First-principles data

r2SCAN+rVV10 run on clean (001) surface of anatase TiO2, etch step CF3I(g) → CF3 (on 1 O and 1 Ti) + I (on 1 Ti), with the surface's Ti-O parted (CF3I breaking its C-I bond), simulation cell with a 1.28 nm² cross-section parallel to the surface (remark: the surface is metastable, as it has a lower form) finished: interatomic I-C distance in the activated complex (bond cleaved by the reaction) = 2.76 angstrom, lower bound on the imaginary frequency of the first-order saddle point = 301 1/cm
r2SCAN+rVV10 run on bare (010) surface of β-Ga2O3, etch step CF3I(g) → CF3 (on 1 O) + I (on 2 Ga), with the surface's Ga-O formed, and Ga-O and Ga-O parted (CF3I breaking its C-I bond), computational cell spanning 1.37 nm² in the surface plane (remark: the surface is metastable, as it has a lower form) finished: iodine–carbon separation in the transition state for the bond that breaks = 2.87 angstrom